{"formula": "La2GeAs", "sg": "Cmcm", "case": "(101) surface", "xc": "DFT (r2SCAN)", "work function [eV]": 3.08}
{"formula": "I4/mmm Ba2HfS4(001) on Fd-3m Si(100), fit 4", "xc": "r2SCAN+rVV10", "shortest distance across [Å]": 2.18, "interface dipole [eV]": -2.04}
{"formula": "cubic LaAlO3(110)/tetragonal ZnGeP2(110)", "xc": "r2SCAN+rVV10 with HSE06 band edges", "valence offset (film less substrate) [eV]": -3.40, "conduction offset (film less substrate) [eV]": -0.403}
{"formula": "SnSb2Te4 on SnS", "xc": "r2SCAN+rVV10", "binding energy [meV/Å²]": 18.7, "spacing [Å]": 3.36}